r²SCAN+rVV10 predicts that Se6 Sn5 [No. 12] has a plasma frequency of 2.75 eV, a rms Fermi velocity of 4.88 ×10⁵ m/s, a resistivity times mean free path of 33.8 ×10⁻¹⁶ Ω m², a lowest plasma frequency of 2.53 eV, a highest plasma frequency of 2.92 eV and a resistivity times mean free path along best axis of 29.9 ×10⁻¹⁶ Ω m². r²SCAN predicts that B4 Cr3 W2 [No. 14] has a plasma frequency of 2.87 eV, a rms Fermi velocity of 2.31 ×10⁵ m/s, a resistivity times mean free path of 14.9 ×10⁻¹⁶ Ω m², a lowest plasma frequency of 2.46 eV, a highest plasma frequency of 3.26 eV and a resistivity times mean free path along best axis of 11.6 ×10⁻¹⁶ Ω m². r²SCAN gives Al4 Pd5 Zr1 [No. 123] a plasma frequency of 6.37 eV, a rms Fermi velocity of 7.29 ×10⁵ m/s, a resistivity times mean free path of 9.45 ×10⁻¹⁶ Ω m², a lowest plasma frequency of 4.56 eV, a highest plasma frequency of 7.10 eV and a resistivity times mean free path along best axis of 7.57 ×10⁻¹⁶ Ω m². r²SCAN+U gives Ac1 Ca3 O12 Ti4 [No. 6] a plasma frequency of 1.90 eV, a rms Fermi velocity of 3.28 ×10⁵ m/s, a resistivity times mean free path of 45.6 ×10⁻¹⁶ Ω m², a lowest plasma frequency of 1.66 eV, a highest plasma frequency of 2.03 eV and a resistivity times mean free path along best axis of 41.3 ×10⁻¹⁶ Ω m². r²SCAN gives Mn1 S3 Y1 [No. 62] a plasma frequency of 1.17 eV, a rms Fermi velocity of 2.63 ×10⁵ m/s, a resistivity times mean free path of 97.5 ×10⁻¹⁶ Ω m², a lowest plasma frequency of 0.63 eV, a highest plasma frequency of 1.39 eV and a resistivity times mean free path along best axis of 71.0 ×10⁻¹⁶ Ω m². r²SCAN predicts that YGa6 [P4/nbm] has a plasma frequency of 4.68 eV, a rms Fermi velocity of 10.9 ×10⁵ m/s, a resistivity times mean free path of 26.3 ×10⁻¹⁶ Ω m², a lowest plasma frequency of 2.93 eV, a highest plasma frequency of 5.34 eV and a resistivity times mean free path along best axis of 21.0 ×10⁻¹⁶ Ω m². r²SCAN gives Ti3CuGa2 [Cmmm] a plasma frequency of 3.86 eV, a rms Fermi velocity of 4.37 ×10⁵ m/s, a resistivity times mean free path of 15.2 ×10⁻¹⁶ Ω m², a lowest plasma frequency of 2.61 eV, a highest plasma frequency of 4.55 eV and a resistivity times mean free path along best axis of 11.2 ×10⁻¹⁶ Ω m². r²SCAN predicts that Pd2 Y1 Zn9 [No. 141] has a plasma frequency of 3.55 eV, a rms Fermi velocity of 4.14 ×10⁵ m/s, a resistivity times mean free path of 17.8 ×10⁻¹⁶ Ω m², a lowest plasma frequency of 3.31 eV, a highest plasma frequency of 3.67 eV and a resistivity times mean free path along best axis of 17.2 ×10⁻¹⁶ Ω m².